At the DFT (r2SCAN) level, TlSr$_{2}$ (P-62m, #189) shows a shear modulus of 12 GPa and a Young's modulus of 31 GPa.
According to DFT (r2SCAN), Ru$_{2}$B (P6$_{3}$/mmc, #194) has a net moment of 0.00 μB per atom.
According to Boltzmann equation in r²SCAN, with S's mass set to 40, CoZn$_{3}$S$_{4}$ (I-42m, #121) (temperature: 300, mass of: S, mass: 40.0) (remark: without scattering by spins) has a lattice thermal conductivity along b at 300 K by the Boltzmann equation in r2SCAN, with one element's mass changed of 36.13 W/(m K) and a lattice thermal conductivity along c at 300 K by the Boltzmann equation in r2SCAN, with one element's mass changed of 35.26 W/(m K).
According to DFT (r2SCAN), VZrScB$_{6}$ (P-6m2, #187) has a shear modulus of 233 GPa and a Young's modulus of 520 GPa.
According to DFT (r2SCAN), Al$_{4}$Mg$_{2}$Ca$_{3}$Si$_{4}$As$_{2}$ (C2/m, #12) has a computed band gap of 0.37 eV.
At the phonons alone in r²SCAN, at 300 K level, HfGeSi (Cmcm) shows a mean free path of electrons at 300 K in r2SCAN of 11.7 nm.
According to hybrid DFT (HSE06), alpha-AlNaO$_{2}$ (R-3m, #166) has a computed least direct gap of 6.86 eV.
According to DFT (r2SCAN), Ti$_{2}$Bi$_{2}$La$_{2}$O$_{3}$ (I4/mmm, #139) (remark: only rough, in a semimetal) has a ratio of the second-greatest to the greatest of the three principal plasma energies of 0.51.
According to r²SCAN with independent particles and r²SCANh's gap, where absorption reaches 1 per μm, ScBiS$_{3}$ (Pnma, #62) (gap: own, wavelength: 589, thickness: 500) (remark: by direct transitions alone, 0.38 eV above the indirect gap) has a photon energy at which absorption reaches 1 per μm of 2.83 eV.
According to optB86b-vdW, 1T-PtS2 (P-3m1) has a computed band gap of 0.29 eV. Experiment gives it a band gap of 0.95 eV.
At the SCAN level, MgTaVRh3Sb3 (Cm) shows a density of 9.14 g/cm³.
At the hybrid DFT (HSE06) level, IrRuSb$_{5}$Te (C2/m, #12) shows a computed least direct gap of 0.22 eV and a computed band gap with spin-orbit coupling of 0.26 eV.
According to perturbation theory (r²SCAN), InLa$_{3}$Po$_{6}$ (Cmc2$_{1}$, #36) (temperature: 900, bands: hse06, carriers: holes, doping: 19) has an electronic permittivity, as AMSET was given it of 10.2.
At the hybrid DFT (HSE06) level, cristobalite-type BPO$_{4}$ (I-4, #82) (temperature: 300) shows a lattice thermal conductivity along c at 300 K by the Boltzmann equation in HSE06 of 42.89 W/(m K).
At the DFT (r2SCAN) level, LiMgNb3O6 (P6322) shows a volume of 10.5 Å³ per atom.
At the strained cells' levels (r²SCAN, without spin-orbit coupling) level, Al$_{2}$NaKSb$_{8}$ (Pmn2$_{1}$, #31) (temperature: 600, bands: hse06, carriers: electrons, doping: 19) shows an electrons' deformation potential of 3.6 eV.
At the DFT (r2SCAN) level, Sn$_{4}$AlGaRb$_{2}$ (Cc, #9) shows an energy of formation of -0.17 eV per atom.
According to DFT (r2SCAN), Ni$_{5}$Zr$_{3}$YSb$_{5}$ (P1, #1) has a net moment of 0.00 μB per atom.
According to r²SCANh, of the electrons alone, at long wavelengths, SrC$_{2}$N$_{4}$H$_{2}$ (C2/c, #15) has a birefringence of 0.316 and a refractive index of 1.680.
According to DFT (r2SCAN), RhCrMgS$_{4}$ (Imma, #74) has a density of 3.92 g/cm³, an energy above competing phases of 26 meV/atom and a cohesive energy of 4.27 eV/atom.
At the r²SCAN+rVV10 level, Ga$_{5}$InZn$_{2}$Li$_{2}$As$_{8}$ (Pmm2, #25) shows a density of 5.24 g/cm³, an energy above competing phases of 24 meV/atom and a cohesive energy of 3.18 eV/atom.
At the DFT (r2SCAN) level, the (112) Mg$_{2}$SrSi$_{2}$ surface (I4/mmm, #139) shows a work function of 3.79 eV.
At the DFT (r2SCAN) level, PtBe$_{5}$Te$_{6}$ (P-4m2, #115) shows a shear modulus of 32 GPa and a Young's modulus of 83 GPa.
At the DFT (r2SCAN) level, Cu5AgBe4 (P4mm) shows a volume of 10.6 Å³ per atom.